compound, space group, method, result
Ag2TeI8, C2/m, r2SCAN+rVV10, average QTAIM charge of Ag 0.33 e; average QTAIM charge of Te 0.89 e; average QTAIM charge of I -0.20 e
Ti6TaAl5, Cmmm, r2SCAN, density of states at the Fermi energy 0.79 per eV per atom